| compound | space group | case | method | remark | result |
|---|---|---|---|---|---|
| Ta2W2Cu | C2/m | - | EAM (force field) | - | atomic volume 16 A^3/atom |
| MgCdHg4Te6 | P3m1 | +1.5% biaxial strain in the (0001) plane | HSE06 | - | atomic volume 36 A^3/atom |
| CaP3 | C2/m | - | PET-OMat-S (machine-learned potential) | - | softest optical mode frequency at q = 0 (negative if unstable) 69.97 cm-1 |
| Pd2AuIn | P4/mmm | - | HISS | - | C33 200.6 GPa; C44 76.09 GPa; Hill-averaged Poisson ratio 0.334; longitudinal wave velocity of the polycrystalline aggregate 4.122 km/s; shear sound speed (polycrystalline) 2.060 km/s; Debye temperature derived from elastic moduli 270.0 K |
| Ga4BSb5 | I-4m2 | - | r2SCAN | - | formation energy per atom 0.0 eV per atom |
| HfSn2GeO8 | Cmm2 | - | r2SCAN+D3(BJ) | - | formation energy per atom -2.3 eV per atom |
| Mg2Ge2PBi3 | C2 | +4.5% shear strain between [001] and [010] | PBEsol | - | energy relative to the unstrained structure 0.580 meV/atom; shear component of the stress tensor 0.368 GPa |
| CaMg2Ag3 | P4/mmm | - | r2SCAN | without LO-TO splitting | ω_max(Γ) 227 cm-1 |
| MnCo7 | Fm-3m | - | HSE03 | - | softest optical mode frequency at q = 0 (negative if unstable) 145.9 cm-1 |
| K2Ca2SbBi | P4mm | - | r2SCAN | - | atomic volume 40 A^3/atom |
| Mg3Sn3S4Se2 | P3m1 | - | PBEsol | - | softest optical mode frequency at q = 0 (negative if unstable) 43.72 cm-1 |
| ScAgCd2 | Fm-3m | - | PBEsol | - | density of states within about 0.2 eV of the Fermi energy 0.434 states/eV per atom; average band velocity magnitude at EF 5.734 10⁵ m/s |
| ScGa5N6 | P3m1 | in the ScAl5N6 lattice | r2SCANh | - | calculated electronic band gap 3.7 eV |
| PdPtAu2Cu2In2 | C222 | - | WC | doubtful: it includes the strain energy of another functional's geometry | formation energy per atom -0.2 eV per atom |
| MgY2O4 | Cmce | - | PBEsol | - | effective mass of electrons 1.10 m0 |
| Zn2Ge2Bi3As | C2 | - | HSEsol+SOC | - | density of states within about 0.2 eV of the Fermi energy 0.048 states/eV per atom |